1. cyclo-CH2CHCHCHCHCH adsorbed on Rh(211): rev-vdW-DF2 d(C_ads–Rh_surf), shortest 2.14 Å, length of the longest C-C bond within the adsorbed species 1.52 Å